crystal & symmetry & method & remark & energy of mixing from CdZn2STe2 and CdZn2SSe2 in the C222 structure [meV/atom] \\
\hline
Cd2Zn4S2TeSe3 & C2 & r2SCAN+SOC & doubtful: it includes the strain energy of another functional's geometry & 9.412 \\